Calculated properties

1. Cl on O's site in amorphous In-Ga-Zn oxide (In:Ga:Zn = 1:3:6), mean over sites, Fermi level at the conduction band minimum, against ½Cl2 and ½O2: DD-PBE0 (remark: a learned potential made the glass; not checked against measurements) energy of formation for charge state +1 2.27 eV
2. CHCHCCHCHC* on Ni(111): r2SCAN+rVV10//rev-vdW-DF2 (remark: the same calculation in rev-vdW-DF2 missed its lab check) formation energy w.r.t. CH4(g) + H2(g) 7.44 eV
3. Ir(CH3C(O)CHC(CH2)O)(acac) adsorbed on Al/Ir-terminated IrAl(110), acac: acetylacetonate: r2SCAN+rVV10//rev-vdW-DF2 (remark: the same calculation in rev-vdW-DF2 missed its lab check) formation energy (reference phases: Ir(s), CH4(g), H2O(g), H2(g)) 10.74 eV
4. atomic H adsorbed on Ru(0001) precovered with 11.8 O per nm², 1.02 nm² cell: r2SCAN+rVV10//rev-vdW-DF2 (remark: the same calculation in rev-vdW-DF2 missed its lab check on clean surfaces) formation energy E_f with respect to gaseous H2 -0.25 eV, ΔE_ads relative to the clean surface (positive = weaker adsorption) 0.48 eV
5. ring-C6 adsorbed on Al-terminated Al3Ti(110), ring-C6: a ring of bare carbon atoms: optB88-vdW//rev-vdW-DF2 (remark: the same calculation in rev-vdW-DF2 missed its lab check; the surface itself rearranges) formation energy w.r.t. CH4(g) + H2(g) 10.30 eV
6. NCHO adsorbed on Cu(111): optB88-vdW//rev-vdW-DF2 (remark: the same calculation in rev-vdW-DF2 missed its lab check) formation energy w.r.t. NH3(g) + CH4(g) + H2O(g) + H2(g) 2.31 eV
7. adsorbed CH3CC on Si-terminated Mo3Si(110): rev-vdW-DF2 (remark: this method missed its lab check) formation energy w.r.t. CH4(g) + H2(g) 3.31 eV
8. O interstitial in amorphous In-Ga-Zn-O (In:Ga:Zn = 5:1:3), at a site where it rests at charge 0 as a peroxide ion, with O bonded to Ga at 1.87 Å, In at 2.20 Å, and O bonded to Zn at 1.98 Å, Zn at 2.07 Å, Fermi level at the conduction band minimum, against ½O2: HSE06 hybrid DFT (remark: a learned potential made the glass; not checked against measurements, and a related check on crystals missed; one site in one model) energy of formation for charge state 0 1.12 eV, energy of formation for charge state -2 0.09 eV
9. CH3O bound to the silicon-terminated (10-11) face of hexagonal-phase MoSi2: rev-vdW-DF2 (remark: this method missed its lab check) formation energy E_f with respect to gaseous CH4, H2O and H2 -0.18 eV
10. CHCHCHCCCHO adsorbed on Mo(110): rev-vdW-DF2 (remark: this method missed its lab check) formation energy E_f with respect to gaseous CH4, H2O and H2 4.18 eV
11. F on O's site in amorphous In-Ga-Zn oxide (In:Ga:Zn = 10:1:1), at an O site originally bonded to In at 2.07 Å, In at 2.10 Å, In at 2.16 Å, Fermi level at the conduction band minimum, against ½F2 and ½O2: HISS (remark: a learned potential made the glass; not checked against measurements; one site in one model) energy of formation for charge state +1 -1.23 eV
12. Cl interstitial in amorphous In-Ga-O (In:Ga = 1:1), site where the -1 charge state is a chloride anion, Cl coordinated to one Ga at 2.51 Å and two In at 2.74 and 2.79 Å, EF at the conduction band edge, with respect to 1/2 Cl2: HSE06 (relaxed in HSE06) (remark: a learned potential made the glass; not checked against measurements; one site in one model) energy of formation for charge state -1 -0.36 eV